crystal  space group  case  method  remark  result
Cd4Hg2S5Se  P3m1  neutral H interstitial, 36-atom cell  r2SCAN  -  maximum host-atom displacement 0.812 Å
BaRh2Zn2  I4/mmm  Cs on the Ba site, 1/5 substitution  HSE06  -  DOS within ~0.4 eV of E_F 0.287 states/eV per atom
Fe2HfF8  I-42m  -  PET-OMat-S (machine-learned potential)  -  elastic constant C44 22.21 GPa; polycrystalline Poisson's ratio ν (Hill average) 0.370; longitudinal sound speed in the polycrystalline material 5.166 km s⁻¹; speed of sound (shear waves, polycrystal) 2.346 km s⁻¹; θ_D from elastic constants 341.8 K
AgCd2AlS4  I-42m  -  PET-OMat-S (machine-learned potential)  -  elastic constant C44 25.91 GPa; maximum zone-centre phonon frequency ω_max of the modelled cell 407.2 cm-1; polycrystalline Poisson's ratio ν (Hill average) 0.356; longitudinal sound speed in the polycrystalline material 4.367 km s⁻¹; speed of sound (shear waves, polycrystal) 2.063 km s⁻¹; θ_D from elastic constants 240.2 K
Nb3Ir  Pm-3n  -  WC  -  DOS within ~0.4 eV of E_F 0.777 states/eV per atom
cubic Laves phase NbCo2  -  Ru on the Co site, 1/16 substitution  PBEsol  -  DOS within ~0.4 eV of E_F 1.500 states/eV per atom
HfMoGe  Pnma  (001) slab, 12.4 Å thick film  HSE06  doubtful: it includes the strain energy of another functional's geometry  surface formation energy 2.40 J m⁻²
Al4PAsSb2  P3m1  neutral P vacancy, 32-atom cell  PBEsol  doubtful  net magnetic moment of the simulation cell (spin only) 0.333 Bohr magnetons; largest atomic spin magnetic moment 0.017 Bohr magnetons
Sr2Rh4NiSb3  P-4m2  neutral Sr-on-Rh antisite defect (site 3 of 3), 30-atom supercell  HSE06  doubtful  net magnetic moment of the simulation cell (spin only) 1.335 Bohr magnetons
CaHgBr2  R-3m  (11-20) surface, 6.2 Å film  HSE06  -  calculated lowest direct bandgap 3.636 eV
CdZn3S3Se  Amm2  neutral Zn-on-Cd antisite defect, 32-site supercell, all Δμ = 0 relative to the elemental phases  LDA  doubtful: it includes the strain energy of another functional's geometry  E_form -0.28 eV
AgSnMnTe3  P21/m  (100) slab, 15.1 Å thick film  HSE06  -  electron work function 4.80 eV
In4Al3Sb7  Cm  neutral O interstitial, 42-atom supercell  r2SCAN  -  maximum host-atom displacement 1.069 Å
CaZrIr2Al  I-4m2  (100) slab, 8.4 Å thick film  LDA  -  electron work function 3.27 eV
Zn3N2  Ia-3  Cd substituting for Zn, 1 in 24  HSE06  doubtful: it includes the strain energy of another functional's geometry  substitutional energy 1.23 eV
Fe5Rh  C2/m  (100) slab, 8.6 Å thick film  r2SCAN+rVV10  -  total magnetic moment per atom 2.64 μ_B/atom